Calculated properties

At the r²SCAN+rVV10 level, the Sn2Ge3SeTe4(11-20) surface (R3m) (6.5 Å film) (remark: doubtful: it includes the strain energy of another functional's geometry) shows a surface energy of 0.48 J/m².
At the DFT (LDA) level, a sheet of InSb2Se (R3m) (2 layers) (remark: doubtful) shows a work function of 5.39 eV.
At the DFT-HSE06 level, the (110) surface of Mg4La2PtAg (Amm2) (9.7 Å film) shows a calculated band gap of 0.00 eV.
According to DFT-HSE06, the point defect Pt_Sn in D019 Ti3Sn (P6_3/mmc) (1 in 6) (remark: doubtful: it includes the strain energy of another functional's geometry) has a substitution energy of -0.51 eV.